Computed values

At the DFT (PBEsol) level, a substitutional Ta impurity at the Hf site in tetragonal ordered Hf0.5Zr0.5O2 [#115] (site fraction 1/4) (remark: doubtful: the moment doesn't fit the electron count, so bands are partly filled on this k-mesh) shows a total spin magnetic moment of the cell of 0.716 μ_B and a largest atomic spin magnetic moment of 0.495 μ_B. According to DFT (r2SCAN), a substitutional Ga impurity at the Zn site (site 2 of 4) in trigonal Mg2 S3 Se3 Zn4 [#156] (site fraction 1/12) (remark: doubtful: the moment doesn't fit the electron count, so bands are partly filled on this k-mesh) has a total spin magnetic moment of the cell of 0.875 μ_B and a largest atomic spin magnetic moment of 0.263 μ_B. According to DFT (PBE), a substitutional N impurity at the O site (site 1 of 8) in triclinic ordered ZnIn0.5Al1.5O4 [#1] (site fraction 1/16) has a total spin magnetic moment of the cell of 1 μ_B and a largest atomic spin magnetic moment of 0.698 μ_B. According to DFT (PBEsol), Ga substituting for Sn (site 1 of 5) in SnC [P3m1] (1 in 15) (remark: doubtful) has a total spin magnetic moment of the cell of 0.116 μ_B and a largest atomic spin magnetic moment of 0.014 μ_B. According to DFT (LDA), a neutral vacancy on the W sublattice in 2H-WSe2 (supercell of 24 atoms) (remark: doubtful: the moment doesn't fit the electron count, so bands are partly filled on this k-mesh) has a total spin magnetic moment of the cell of 0.569 μ_B and a largest atomic spin magnetic moment of 0.095 μ_B. At the DFT (LDA) level, Bi substituting for Ge in ilmenite-type MnGeO3 [R-3] (1 in 8) shows a total spin magnetic moment of the cell of 0.904 μ_B and a largest atomic spin magnetic moment of 4.681 μ_B. According to DFT (PBE), neutral antisite Al on the Ta sublattice in double perovskite Sr2AlTaO6 (supercell of 40 atoms) (remark: doubtful: the moment doesn't fit the electron count, so bands are partly filled on this k-mesh) has a total spin magnetic moment of the cell of 1.332 μ_B and a largest atomic spin magnetic moment of 0.122 μ_B. According to DFT (PBE), a substitutional Bi impurity at the Ti site in tetragonal O8 Si1 Ti1 Zr2 [#119] (site fraction 1/4) has a total spin magnetic moment of the cell of 0.999 μ_B and a largest atomic spin magnetic moment of 0.265 μ_B.